DFT results

Boltzmann equation in PET-MAD, on a structure that the potential relaxed and DFT didn't run on β-Y2Si2O7, temperature: 600 finished: off-diagonal share of the lattice thermal conductivity at 600 K in an MLIP-based BTE calculation = 11 %, MLIP-BTE ratio of four-phonon to total scattering for heat-conducting modes at T = 600 K = 17 %, thermal-conductivity-weighted median phonon mean free path at 600 K from the BTE with a machine-learning interatomic potential = 14.4 nm